Task: estimate the LDA result for Ge2Ga2Te5 [P-3m1] (+1% biaxial strain in the (0001) plane, other dimensions held).
Answer: density of states within about 0.2 eV of the Fermi energy 0.350 states/eV per atom

Task: estimate the revTPSS result for Cu<sub>3</sub>Pt [Pmm2, No. 25].
Answer: density of states within about 0.2 eV of the Fermi energy 0.355 states/eV per atom

Task: estimate the AM05 result for MnFe2Co2 [Fmm2] (+3.38% shear strain between [010] and [001]).
Answer: density of states within about 0.2 eV of the Fermi energy 1.367 states/eV per atom, near-E<sub>F</sub> spin polarization -9.01 % and largest local magnetic moment (spin contribution) 2.520 μ_B

Task: estimate the OFR2 result for Br<sub>6</sub>GaTi [R-3, No. 148].
Answer: density of states within about 0.2 eV of the Fermi energy 0.304 states/eV per atom

Q: What does GGA-PBEsol give for AgBr<sub>4</sub>Cu<sub>2</sub> [P-42m, No. 111] (at a pressure of 1 GPa)?
A: The density of states within about 0.2 eV of the Fermi energy is 0.880 states/eV per atom.

Q: What does r²SCAN give for Ta<sub>5</sub>W<sub>2</sub> [C2/m, No. 12]?
A: The density of states within about 0.2 eV of the Fermi energy is 0.877 states/eV per atom, the Hill shear modulus is 82.19 GPa, the VRH Young's modulus is 220.2 GPa, the ν (Hill average) is 0.340, the polycrystalline longitudinal sound velocity is 4.410 km/s and the speed of sound (shear waves, polycrystal) is 2.174 km/s.

Q: What does r²SCAN give for W2Ga3 [P-1]?
A: The density of states within about 0.2 eV of the Fermi energy is 0.463 states/eV per atom.

Q: What does r²SCAN give for GaNb<sub>6</sub>Pb [Pm-3, No. 200]?
A: The density of states within about 0.2 eV of the Fermi energy is 1.416 states/eV per atom.